Computed values

formula & system & method & remark & result \\
\hline
thermal ALD of TiSi2 on Si-terminated C49-TiSi2(021) (axes a < c < b) from TiCpCl3, then SiH2Cl2 & doses: 10 Pa for 2 s then 100 Pa for 10 s, with 5 s purges & a mean-field microkinetic model on rev-vdW-DF2 (worse than guessing on published processes) & this model missed its lab check; the model has no sink for the precursor's carbon, so any that stays limits growth; some by-products' volatility is assumed; saturation is unsure, as dense layers rebuild the surface; no growth of TiSi2, with solid C favoured; that may be false, as this functional puts deposition too far uphill & net Si growth per cycle at 300 °C 0.00 atoms/nm²; net Ti growth per cycle at 300 °C 0.00 atoms/nm²; net Si growth per cycle at 400 °C 0.00 atoms/nm²; net Ti growth per cycle at 400 °C 0.00 atoms/nm² \\
thermal ALD of ZrSi2 on Si-terminated ZrSi2(021) (axes c < a < b) from ZrCp2Cl2, then SiH3N(CH3)2 & doses: 10 Pa for 2 s then 100 Pa for 10 s, with 5 s purges & a mean-field microkinetic model on RPBE//rev-vdW-DF2 (worse than guessing on published processes) & this model missed its lab check; the model has no sink for the precursor's carbon, so any that stays limits growth; no growth of ZrSi2; that may be false, as this functional puts deposition too far uphill & net Si growth per cycle at 400 °C 0.00 atoms/nm²; net Zr growth per cycle at 400 °C 0.00 atoms/nm² \\
thermal ALD of IrSi on Si-terminated IrSi(011) (axes b < a < c) from IrH(PF3)4, then Si2Cl6, then H2 & doses: 10 Pa for 2 s then 100 Pa for 10 s then 100 Pa for 10 s, with 5 s purges & a mean-field microkinetic model on r2SCAN+rVV10//rev-vdW-DF2 (worse than guessing on published processes) & this model missed its lab check; growth from the precursor alone may be false; some by-products' volatility is assumed; saturation is unsure, as dense layers rebuild the surface; no growth of IrSi, with solid IrP2 favoured; that may be false, as this functional puts deposition too far uphill; not yet steady & net Si growth per cycle at 300 °C 0.015 atoms/nm²; net Si growth per cycle at 400 °C 0.052 atoms/nm² \\
thermal ALD of NiSi on Ni/Si-terminated NiSi(111) using Ni(PF$_{3}$)$_{4}$, SiH$_{4}$ and H$_{2}$ in sequence & doses: 10 Pa for 2 s then 100 Pa for 10 s then 100 Pa for 10 s, with 5 s purges & a mean-field microkinetic model on optB88-vdW//rev-vdW-DF2 (worse than guessing on published processes) & this model missed its lab check; no growth of NiSi; that may be false, as this functional puts deposition too far uphill & net Si growth per cycle at 300 °C 0.0091 atoms/nm²; net Si growth per cycle at 400 °C 0.020 atoms/nm² \\
thermal ALD growth of Ti$_{5}$Si$_{3}$ on Si,Ti-terminated Ti$_{5}$Si$_{3}$ (0001) with Ti(N(CH$_{3}$)$_{2}$)4 as the first reactant and SiH$_{3}$CH$_{3}$ as the second & doses: 10 Pa for 2 s then 100 Pa for 10 s, with 5 s purges & a mean-field microkinetic model on r2SCAN+rVV10//rev-vdW-DF2 (worse than guessing on published processes) & this model missed its lab check; the model has no sink for the precursor's carbon, so any that stays limits growth; saturation is unsure, as dense layers rebuild the surface; no growth of Ti5Si3, with solid TiC favoured; that may be false, as this functional puts deposition too far uphill & net Si growth per cycle at 100 °C 0.00 atoms/nm²; net Ti growth per cycle at 100 °C 0.00 atoms/nm² \\